{"compound": "4H-SiC", "system": "interstitial F paired with interstitial F (F_i–F_i)", "method": "DFT (r2SCAN)", "E_bind (positive means attraction) for F_i (q = -1) + F_i (q = +1) -> (F_i–F_i) (q = 0) [eV]": 1.76, "E_bind (positive means attraction) for F_i (q = -1) + F_i (q = -1) -> (F_i–F_i) (q = -2) [eV]": -0.42}